Calculated properties

An O atom (bonded to 1 In and 3 Zn; 2.91 Å from the defect) at an O vacancy with one H 2.5 Å away (charge -1; as H on metal; the missing O was bonded to 1 In and 3 Zn; the metals nearest to the vacant site are Zn at 1.5 Å, Zn at 1.7 Å, In at 2.1 Å, Zn at 2.1 Å and Zn at 3.1 Å) in In-Zn-O in the amorphous phase (In:Zn at. ratio 1:3) was studied in HSE06 on r2SCAN geometries (remark: such values missed their lab check; a learned potential made the glass; it may ionize in a larger cell; metals trap two of the electrons, and in HSE06 such forms are almost never as stable as charge +1), where its ¹⁷O QCC (C_Q) equals 4.06 MHz.
Within DFT-r2SCAN, La on Ni's site in amorphous Ni60Nb40 (mean over sites) (remark: not checked against measurements; a learned potential made the glass; only 2 sites gave a value) is found to have a substitutional defect formation energy (bulk La and bulk Ni reservoirs) of 2.72 eV.
Zn_i in zinc blende AlP [#216] (charge state +2, free-carrier scattering neglected) was studied in PBEsol (partly with r2SCAN force constants) + T-matrix and Boltzmann transport (remark: the same calculation in r2SCAN missed its lab check on dopants that give free carriers; the defect's scattering is probably a little low), where its 300 K lattice thermal conductivity at a defect density of 1E17 cm-3 equals 82.4 W/(m·K), its lattice thermal conductivity (LTC) with 1 × 10^18 defects/cm^3 at T = 300 K equals 80.7 W/(m·K), its phonon contribution to the thermal conductivity at 300 K with 1 × 10¹⁹ defects per cm³ equals 68.6 W/(m·K), its κph (T = 300 K, N_def = 1 × 10²⁰ cm⁻³) equals 38.2 W/(m·K) and its phonon thermal conductivity at 300 K and a defect density of 1 × 10²¹ cm⁻³ equals 14.8 W/(m·K).
Within r2SCAN+rVV10, polar o-Hf0.5Zr0.5O2 co-doped on the cation sublattice with Zn (6.25%) and W (6.25%) (σ = 0, single SQS configuration, Hf14Zr14Zn2W2O64) is found to have a mean Born effective charge on Zn atoms of 2.59 e, a mean Born effective charge on Hf atoms of 5.28 e, a mean Born effective charge on Zr atoms of 5.35 e, a mean Born effective charge on W atoms of 6.67 e and a mean Born effective charge on O atoms of -2.62 e.
Interstitial Mo in cubic BAs [F-43m] (neutral) was studied in r2SCAN + T-matrix and Boltzmann transport (remark: this method missed its lab check; rough, as it's largely extrapolated to long waves), where its phonon thermal conductivity at 300 K and a defect density of 1 × 10²¹ cm⁻³ equals 29.6 W/(m·K).
Within DD-r2SCAN, the Ga_Al-Hf_Al associate in corundum (Al2O3) (ground-state configuration in each charge state) (remark: not checked against measurements) is found to have a transition level ε(−1/+1) measured from the VBM of 7.52 eV, a pressure derivative of the (+1/-1) level position above the valence-band maximum of 26 meV/GPa and a pressure derivative of the (+1/-1) level depth below the conduction-band minimum of 24 meV/GPa.
Within r2SCAN with half a core hole, an O atom (of a hydroxyl; neighbours Ga at 2.10 Å (which has 6 O), In at 2.13 Å (6 O), In at 2.33 Å (5 O); H at 0.980 Å; 0.98 Å from the defect) at interstitial H (charge +1; as a hydroxyl; nearest metals Ga at 2.3 Å, In at 2.4 Å, Ga at 2.5 Å, In at 2.7 Å and Ga at 2.8 Å) in amorphous In-Ga oxide (In:Ga = 1:5) (remark: such values missed their lab check; a learned potential made the glass) is found to have a shift in the O K-edge absorption threshold with respect to the same atom without the defect of 2.26 eV and an O K-edge absorption centroid shift relative to the same atom without the defect of 1.29 eV.
the reaction SiHCl3* → SiHCl2* + Cl* on Si-terminated TaSi2(10-12) precovered with 11.8 Si per nm² (1.53 nm² cell) was studied in RPBE//rev-vdW-DF2 (remark: the clean surface's value is doubtful), where its transition-state destabilization relative to the clean surface, both energies referenced to the gas (positive = less stable) equals 0.42 eV.